DFT results

According to r2SCAN+SOC, MgTi$_{2}$B$_{6}$ [P6/mmm] has a ΔH$_{f}$ of -0.76 eV atom⁻¹.

According to HSE06, W$_{2}$SnS$_{4}$Se$_{2}$ [P3m1] (remark: doubtful: it includes the strain energy of another functional's geometry) has a ΔH$_{f}$ of -0.43 eV atom⁻¹.

According to GW (G₀W₀@PBE), B3 AlAs (P = 3 GPa) has a computed band gap of 1.97 eV. When AlAs (zincblende, F-43m) at ambient pressure is measured, the band gap is 2.13 eV (300 K).

At the HSE06 level, NaAgTiF$_{6}$ [P312] (remark: doubtful) shows an electron effective mass of 7.44 m_0.

According to r2SCAN, Ag$_{2}$PbS$_{3}$ [Cmc2$_{1}$] (remark: doubtful: the gap is so narrow that the bands may be crossed or inverted) has a computed band gap of 0.03 eV.

At the r2SCAN level, KTaF6 [Fm-3m] (remark: doubtful) shows an electron effective mass of 8.00 m_0.

According to r2SCAN, SbB$_{4}$P$_{3}$As$_{2}$ [R3m] (P = 6 GPa) has a mean atomic volume of 14.4 A^3/atom.

According to r2SCAN, RbCrS2 [R3m] has a mean atomic volume of 21.7 A^3/atom.

According to SevenNet-0 (machine-learned potential), La$_{2}$GaAl$_{2}$Ge [P$\bar{6}$m2] has a mean atomic volume of 24.2 A^3/atom.

According to r2SCAN+D3(BJ), ordered GaTe$_{0.5}$Se$_{0.5}$ [P$\bar{6}$m2] (+1.2% [11$\bar{2}$0] uniaxial strain) has a mean atomic volume of 27.5 A^3/atom.

According to rev-vdW-DF2, ZrW2S2Se4 [C2] (remark: doubtful: it includes the strain energy of another functional's geometry) has a ΔH$_{f}$ of -0.74 eV atom⁻¹.

At the MACE-MPA-0 (machine-learned potential) level, Hf$_{3}$Au$_{6}$Zn$_{2}$Ga [Immm] shows a ΔH$_{f}$ of -0.42 eV atom⁻¹.